DFT results

According to DFT-r2SCAN, orthorhombic HfPdCo5Ge4 [Amm2] has a formation energy of -0.2 eV/atom.

According to HSEsol, monoclinic CrNa2F4 [P21/c] has a theoretical band gap of 3.5 eV.

According to DFT-r2SCAN, neutral In on the Ga site (site 2 of 2) in orthorhombic Ga2InP3 [Pmn21] (24-atom cell) has a mean outward shift of the defect site's first shell of neighbours of 0.134 Å and a largest shift of a host atom of 0.147 Å.

According to DFT-HSE06, a (100) film of PdMgSr (about 8 Å thick, with Si for the outermost Pd) has a work function of 3.6 eV.

At the r2SCAN+D3(BJ)-ATM+SOC level, the neutral Pd vacancy in tetragonal Pd2ZrMg [P4/mmm] (32-atom cell) shows a density of states within about 0.4 eV of the Fermi level of 0.690 states/eV per atom.

According to DFT-r2SCAN, the (11-20) surface of Y4SnC2Bi [P-6m2] (5.4 Å film) has a work function of 2.7 eV.

According to PBEsol+DMFT, a (111) slab of cubic CrSc2H6 [Fm-3m] (3.7 Å film) has a largest lasting moment of a d shell in the paramagnet of 0.060 μB and a largest instantaneous moment of a d shell of 1.639 μB.

According to DFT-r2SCAN, Zr at the Sc position in orthorhombic ScNaP2S6 [Fdd2] (1 in 4) has a substitution energy of 1.6 eV.

According to DFT-PBEsol, a neutral Hf vacancy (next to 6 Se) in Hf2Sn2S3Se5 [P3m1] (36-atom cell, from the pure elements) (remark: doubtful: it includes the strain energy of another functional's geometry) has a formation energy of 7.3 eV.

According to PBEsol+SOC, Cs2NiBr5 [I4mm] has a largest spin moment on one atom of 0.648 μB and a largest orbital moment on one atom, in size of 0.055 μB.

At the DFT-HSE06 level, triclinic In4Ba9N [P-1] shows a density of states within about 0.4 eV of the Fermi level of 0.875 states/eV per atom.

According to vdW-DF3-opt1, a (100) slab of monoclinic AlCu3Pt4 [C2/m] (9.9 Å film) has a theoretical band gap of 0.0 eV.

According to DFT-PBEsol, a (110) slab of cubic AgAuMg2 [Fm-3m] (13.8 Å film) has a surface energy of 1.0 J/m2.

According to DFT-HSE06, cubic ZnCoRhTi [F-43m] has a theoretical band gap of 0.0 eV.

According to DFT-HSE06, Mn at the Ni position (site 1 of 4) in monoclinic ordered TiNiGe0.75Si1.25 [Pm] (1 in 8) has a density of states within about 0.4 eV of the Fermi level of 0.392 states/eV per atom.

According to DFT-r2SCAN, tetragonal CoRu3Y2Si4 [P-4m2] has a density of states within about 0.4 eV of the Fermi level of 0.455 states/eV per atom.

According to MGGAC, Ag substituting for Cd in CdInGaO4 [Cm] (1 in 4) has a largest spin moment on one atom of 0.515 μB.

At the HISS level, a (001) slab of monoclinic In3Ag2Au5 [C2/c] (7.7 Å film) shows a theoretical band gap of 0.0 eV.

According to DFT-r2SCAN, a (001) slab of orthorhombic Ir2Cr [Cmcm] (6.4 Å film) has a mean distance to the nearest neighbour of 2.562 Å, a distance between the film's outermost nuclei of 4.268 Å and a shortest distance between two atoms of 2.511 Å.

According to r2SCAN+D3(BJ)-ATM, a (110) slab of tetragonal Nb2TaTiN4 [P4mm] (10.8 Å film) (remark: doubtful) has a work function of 2.9 eV.

At the DFT-r2SCAN level, the neutral Y vacancy in tetragonal FeYB [P4/nmm] (24-atom cell, from the pure elements) (remark: doubtful: it includes the strain energy of another functional's geometry) shows a formation energy of 3.3 eV.

At the DFT-r2SCAN level, a (001) slab of monoclinic TiRbSe2 [C2/c] (5.5 Å film) shows an electron affinity of 3.9 eV.

According to BLYP, Ga at the Al position (site 4 of 4) in tetragonal Al7Ni4Pt3 [P4/mmm] (7.14% Ga) has a density of states within about 0.4 eV of the Fermi level of 0.380 states/eV per atom.

At the DFT-PBEsol level, a (11-20) slab of trigonal BiCdCsBr6 [P312] (14.5 Å film) shows a surface energy of 0.1 J/m2.